We ran ωB97X-D3(BJ) on gaseous GeF4(NH3)⁻ (doublet, in loosely held pieces, anion of: amminetetrafluorogermanium) and found that its shortest Ge–F distance is 1.773 angstrom and its Ge–N separation is 3.757 angstrom.

When gaseous GeF4(NCMe)⁺ (doublet, in loosely held pieces, cation of: (acetonitrile)tetrafluorogermanium) is calculated with ωB97X-D3(BJ), the shortest Ge–F distance is 1.678 angstrom and the Ge–N separation is 1.904 angstrom.